Hf(CH3O)3F···CH3OH precursor complex on the gas-phase protolysis pathway to Hf(CH3O)4 + HF, singlet state by ωB97X-D3(BJ) -> Hf-F distance (bond that the reaction breaks) 1.95 Å, Hf-F Mayer bond order (bond that the reaction breaks) 0.88, H-O distance (bond that the reaction breaks) 0.97 Å, H-O Mayer bond order (bond that the reaction breaks) 0.92, Hf-O distance (bond that the reaction forms) 2.38 Å, Hf-O Mayer bond order (bond that the reaction forms) 0.29